Calculated properties

## CuSe₆Y₃ (P-1, #2)
r²SCAN results
B0: 55 GPa

## Hf₂InNb (Cmcm, #63)
PET-OMat-S (machine-learned potential) results
B0: 115 GPa